Q: What does PBEsol on HSE06 geometries give for Be on Si's site in alpha-quartz SiO2 (space group P3221) (charge -1, spin 1/2, about C1 symmetry)?
A: The total beryllium spin population is -0.01 electrons, the total oxygen spin population is 0.99 electrons and the total silicon spin population is 0.01 electrons.